Calculations on a neutral vacant Fe site (VFe) in TiFe (Pm$\bar{3}$m) (32-atom cell) with WC yield a N(E) within ~0.4 eV of E$_F$ of 0.449 states/eV per atom.
Calculations on the TaMoN (1 0 0) surface (P4/nmm) (4.6 Å film) with vdW-DF2 yield a surface energy σ of 2.8 J m-2.
With MACE-MPA-0+D3(BJ) (machine-learned potential), we obtain for neutral antisite Ge on the Si sublattice (GeSi) in Ge$_2$SiN$_4$ (Cc) (28-atom cell, from the pure elements) a formation energy of 2.3 eV.
Calculations on a neutral vacant Zn site (VZn) (site 4 of 5) in MgZn$_5$O$_6$ (Cm) (24-atom cell) with PBE yield an average displacement of first-nearest-neighbor atoms away from the defect site of 0.175 Å and a maximum host-atom displacement Δr$_{max}$ of 0.195 Å.
With PET-OMAD-S (machine-learned potential), we obtain for AlGa3Sb4 (P-43m) a volume of 29 Å³/atom.
With PBE, we obtain for Zn$_5$S$_3$TeSe (P1) (remark: doubtful: it includes the strain energy of another functional's geometry) a mixing enthalpy with respect to C2 Zn$_5$S$_3$Se$_2$ and C2 Zn$_5$S$_3$Te$_2$ of 3.615 meV/atom.
Calculations on ordered Ta$_{0.5}$Nb$_{0.5}$N (Pmm2) with PET-OMat-S (machine-learned potential) yield a lowest zone-centre optic mode frequency (negative when imaginary) of 119.2 cm^-1.
With LDA, we obtain for LaIrSi$_3$ (I4mm) a N(E) within ~0.4 eV of E$_F$ of 0.325 states/eV per atom.